First-principles data

hexagonal ScCl2 (#194) by r2SCAN+D4 -> crystallographic density Dx 2.86 g/cc, decomposition energy ΔEd (compound minus competing phases) -8 meV/atom
orthorhombic HgCd2Te2Se (#36) by HSE06 -> calculated minimum direct band gap 1.01 eV
orthorhombic Pr2SeS2 (#62) by HSE06+D3 -> cell volume per atom 24 Å³/atom
monoclinic Mg5Zn7O12 (#6) by DD-r2SCANH with spin-orbit coupling -> calculated energy band gap 5.0 eV
monoclinic TiWSiO7 (#4) by r2SCAN -> cell volume per atom 17 Å³/atom
zinc-blende BePo (#216) by r2SCAN+rVV10 -> bulk modulus 52 GPa
orthorhombic Sr2PdHO2 (#71) by r2SCAN+rVV10 -> magnetization M 0.0 μB/atom
orthorhombic Sc2Ti3Ge4 (#62), (101) facet by r2SCAN -> surface energy 1.6 J m⁻²
orthorhombic CrVO4 (#74) by r2SCAN+U -> OER overpotential 0.69 V, ΔG(OH* → O*) 0.96 eV, free energy of adsorption ΔG_ads of OH 0.97 eV
monoclinic Zr4O11H6 (#5) by r2SCAN -> formation energy -2.6 eV atom⁻¹
cubic Ce4NiSb4 (#215) by r2SCAN -> cell volume per atom 30 Å³/atom
orthorhombic Ti3Ni2Si3 (#63) by r2SCAN -> crystallographic density Dx 5.29 g/cc, decomposition energy ΔEd (compound minus competing phases) 34 meV/atom, E_coh 5.48 eV atom⁻¹, density of states at the Fermi energy 0.54 per eV per atom
tetragonal Ba4Ti2O7(O2) (#129) by r2SCAN+rVV10 -> particle elongation (Gibbs–Wulff construction) 1, fraction of the Wulff shape covered by the predominant {hkl} family 52 %
trigonal MgNb2CO2 (#164) by r2SCAN -> formation energy -1.8 eV atom⁻¹
trigonal ScAl2Se4 (#164) by r2SCAN+rVV10 -> cell volume per atom 24 Å³/atom
rhombohedral Sc2ZrWRu4 (#166) by r2SCAN -> bulk modulus 204 GPa